First-principles data

a mean-field microkinetic model on r2SCAN+rVV10//rev-vdW-DF2 (worse than guessing on published processes) gives thermal ALD of TiSi2 on Si-terminated C54-TiSi2(111) from Ti(CH3)2Cp2, then Si2Cl6, then H2 (doses: 10 Pa for 2 s then 100 Pa for 10 s then 100 Pa for 10 s, with 5 s purges) (remark: this model missed its lab check; the model has no sink for the precursor's carbon, so any that stays limits growth; saturation is unsure, as dense layers rebuild the surface; no growth of TiSi2, with solid SiC favoured; that may be false, as this functional puts deposition too far uphill; not yet steady) a net Si growth per cycle (300 °C) of 0.00 atoms/nm², a net Ti growth per cycle (300 °C) of 0.00 atoms/nm², a net Si growth per cycle (400 °C) of 0.0095 atoms/nm² and a net Ti growth per cycle (400 °C) of 0.00 atoms/nm². a mean-field microkinetic model on RPBE//rev-vdW-DF2 (worse than guessing on published processes) predicts that thermally activated (plasma-free) ALD of TaSi2 on TaSi2(10-12) with Si termination, half-cycles in the order Ta(CH3)3Cl2, SiH2I2 (doses: 10 Pa for 2 s then 100 Pa for 10 s, with 5 s purges) (remark: this model missed its lab check; the model has no sink for the precursor's carbon, so any that stays limits growth; some by-products' volatility is assumed; saturation is unsure, as dense layers rebuild the surface; no growth of TaSi2; that may be false, as this functional puts deposition too far uphill) has a net Si growth per cycle (400 °C) of 0.00 atoms/nm² and a net Ta growth per cycle (400 °C) of 0.00 atoms/nm². a mean-field microkinetic model on RPBE//rev-vdW-DF2 (worse than guessing on published processes) gives thermal ALD of WSi2 on the Si-terminated (112) face of WSi2 in its tetragonal structure (W(C6H6)2 pulse then SiH3CH3 pulse) (doses: 10 Pa for 2 s then 100 Pa for 10 s, with 5 s purges) (remark: this model missed its lab check; the model has no sink for the precursor's carbon, so any that stays limits growth; saturation is unsure, as dense layers rebuild the surface; no growth of WSi2, with solid SiC favoured; that may be false, as this functional puts deposition too far uphill; not yet steady) a net Si growth per cycle (400 °C) of 0.012 atoms/nm² and a net W growth per cycle (400 °C) of 0.0062 atoms/nm².